formula; system; theory; remark; result
bond scission of adsorbed SiOH that gives OH* and Si* on ruthenium (10-11); -; optB88-vdW//rev-vdW-DF2; not checked against measurements; reaction energy (each species adsorbed separately) 0.45 eV
bare Mo(110) surface; "reaction [C5H4N]* + Mo(PhEt)2 → [C5H4N]Mo(PhEt)* + PhEt (Mo(PhEt)2 = bis(ethylbenzene)molybdenum) at a full inhibitor layer of pyridine (bound by pyridine → C5H4N* + ½ H2; 4.6 per nm²), 1.54 nm² supercell"; optB88-vdW//r²SCAN+rVV10; "not checked against measurements; a structure isn't fully relaxed"; reaction energy (from the separated reactants to the separated products) 1.41 eV